Computed values

formula; system; functional; remark; NQCC C_Q for ¹⁷O [MHz]; electric field gradient asymmetry parameter
amorphous InGaZnO₄ cooled from the melt at 3 K/ps; "O atom (bonded to 1 In, 1 Ga and 1 Zn; 3.46 Å from the defect) at interstitial H (charge +1; as a hydroxyl; nearest metals Zn at 2.3 Å, In at 2.7 Å, In at 2.7 Å, In at 2.8 Å and Zn at 3.0 Å)"; r2SCAN meta-GGA; "such values missed their lab check; a learned potential made the glass"; 4.41; 0.48